Computed values

Q: What does HSE06+D3 give for WSSe (P3m1) (-0.75% biaxial strain in the (0001) plane)?
A: The ε⊥ (normal to the (0001) plane) is 0.387 %.

Q: What does HSE06+D3 give for ordered In₀.₁₂₅Ga₀.₈₇₅Se₀.₆₂₅S₀.₃₇₅ (P3m1) ((0001) biaxial strain, ε = -3%)?
A: The ε⊥ (normal to the (0001) plane) is 1.430 %.

Q: What does r2SCAN give for YRu₃AlSn (P6₃/mmc) ((0001) biaxial strain, ε = +3.6%)?
A: The ε⊥ (normal to the (0001) plane) is -2.500 %.

Task: estimate the HSE06 result for Sr2CuO2I (R-3m) (-0.8% biaxial strain in the (0001) plane).
Answer: ε⊥ (normal to the (0001) plane) 0.524 %

Task: estimate the r2SCAN result for Mg₂NiGaO₆ (R3) ((0001) biaxial strain, ε = -0.5%).
Answer: ε⊥ (normal to the (0001) plane) 0.516 %

Task: estimate the HSE06 result for ordered Mg₀.₃₇₅Hg₀.₁₂₅Zn₀.₅Se (P3m1) ((0001) biaxial strain, ε = -1%).
Answer: ε⊥ (normal to the (0001) plane) 0.727 %

Task: estimate the r2SCAN result for BaSr₂Ti₃O₉ (P-3m1) ((0001) biaxial strain, ε = +0.8%).
Answer: ε⊥ (normal to the (0001) plane) -0.452 %

Q: What does PBEsol give for Ru₃Ir (P3m1) ((0001) biaxial strain, ε = -1.2%)?
A: The ε⊥ (normal to the (0001) plane) is 0.645 %.